Simulation summary

HSE06 predicts that interstitial hydrogen near the interface between amorphous La2O3 and the underlying amorphous SiO2 (at a depth of 4.0 Å in amorphous La2O3 from interface 1, bonded to 1 La + 1 O for q = +1 and to 3 La for q = -1) (remark: one site in one model; a metastable level; the H stays a proton, with its electrons on the stack's own atoms; a charge may be bound only by the small cell; this method missed its lab check) has a trap energy ET − EV for the +1/0 transition, with respect to the a-La2O3 valence band of 4.12 eV, an energy from the +1/0 transition level up to the amorphous La2O3 CBM of 0.60 eV, a trap energy ET − EV for the +1/0 transition, with respect to the a-SiO2 valence band of 6.25 eV and an energy from the +1/0 transition level up to the amorphous SiO2 CBM of 1.23 eV.